Calculated properties

crystal  case  functional  remark  lowest-energy charge state with the Fermi level at the Si₀.₂₅Ge₀.₇₅ valence band edge [e]  lowest-energy charge state with the Fermi level at the Si₀.₂₅Ge₀.₇₅ CBM [e]
Ge dangling bond bonded to two Si atoms and one Ge atom near the interface between SiO₂ and fully relaxed Si₀.₂₅Ge₀.₇₅(001)  0.9 Å into the Si0.25Ge0.75 from interface 1  HISS  one site in one model; shallow levels aren't counted  0.00  -1